First-principles data

monoclinic Ti4Pt3NiSi8 (Pm, no. 6), uniaxial [001] strain of +2% by DFT (PBE) => average DOS within approximately ±0.4 eV of the Fermi level 0.590 states/eV per atom, strain energy Es 2.306 meV atom⁻¹, uniaxial stress (tension positive) 2.194 GPa
orthorhombic ordered Hf0.25Ti0.75Si2 (Amm2, no. 38), [100]–[010] shear strain: +2.25% by DFT (PBEsol) => average DOS within approximately ±0.4 eV of the Fermi level 0.283 states/eV per atom, strain energy Es 3.351 meV atom⁻¹, shear stress component 3.273 GPa
trigonal ScB2As3 (P-3m1, no. 164) by DFT-LDA => average DOS within approximately ±0.4 eV of the Fermi level 0.530 states/eV per atom
VTaO4 (I41md) by DFT (PBE) => average DOS within approximately ±0.4 eV of the Fermi level 0.351 states/eV per atom, spin polarization around the Fermi energy 98.30 %, maximum spin magnetic moment on a single atom 1.786 Bohr magnetons, ΔE (vs. Cmc21 phase) -186.6 meV atom⁻¹
orthorhombic VCoSi (Pnma, no. 62), (100)-plane biaxial strain: -3% by RPBE => average DOS within approximately ±0.4 eV of the Fermi level 0.693 states/eV per atom
monoclinic CrPtO2 (C2/m, no. 12), (010)-plane biaxial strain: -1% by DFT (PBEsol) (remark: doubtful: the average over energy may be far from the value at the Fermi level itself, and can even change the other way) => average DOS within approximately ±0.4 eV of the Fermi level 0.165 states/eV per atom
trigonal ordered As2Se0.75S0.25 (P3m1, no. 156) by PBE+D3(BJ) => average DOS within approximately ±0.4 eV of the Fermi level 0.388 states/eV per atom
rhombohedral Li3Fe3PdO8 (R-3m, no. 166), (0001)-plane biaxial strain: -0.8% by DFT-LDA => average DOS within approximately ±0.4 eV of the Fermi level 0.680 states/eV per atom, spin polarization around the Fermi energy -2.19 %, maximum spin magnetic moment on a single atom 3.646 Bohr magnetons
trigonal SnVS4 (P-3m1, no. 164) by PBE+D3(BJ) => average DOS within approximately ±0.4 eV of the Fermi level 0.399 states/eV per atom, spin polarization around the Fermi energy -22.67 %, maximum spin magnetic moment on a single atom 0.636 Bohr magnetons
orthorhombic ScCoSi (Pnma, no. 62) by rSCAN => average DOS within approximately ±0.4 eV of the Fermi level 0.461 states/eV per atom
HfZr3Se8 (R-3m), +1.8% shear strain between [0001] and [1-100] by DFT (PBEsol) => average DOS within approximately ±0.4 eV of the Fermi level 0.370 states/eV per atom, strain energy Es 0.406 meV atom⁻¹, shear stress component 0.358 GPa
tetragonal Sr3NbTi2O9 (P4/mmm, no. 123) by DFT (PBEsol) (remark: doubtful) => average DOS within approximately ±0.4 eV of the Fermi level 0.180 states/eV per atom
rhombohedral Ge3Bi2Te6 (R3m, no. 160), (0001)-plane biaxial strain: +1% by MS2 => average DOS within approximately ±0.4 eV of the Fermi level 0.223 states/eV per atom
IrMn (P4/mmm), -1.2% biaxial strain in the (001) plane by DFT-LDA => average DOS within approximately ±0.4 eV of the Fermi level 1.044 states/eV per atom, maximum spin magnetic moment on a single atom 1.255 Bohr magnetons, strain energy Es 6.490 meV atom⁻¹, average in-plane stress (tensile positive) -6.932 GPa
trigonal Al3B5N8 (P3m1, no. 156) by PBE+rVV10L => average DOS within approximately ±0.4 eV of the Fermi level 0.179 states/eV per atom
tetragonal CrWVO6 (P-42_1m, no. 113) by DFT (PBEsol) => average DOS within approximately ±0.4 eV of the Fermi level 0.368 states/eV per atom, spin polarization around the Fermi energy 42.13 %, maximum spin magnetic moment on a single atom 2.710 Bohr magnetons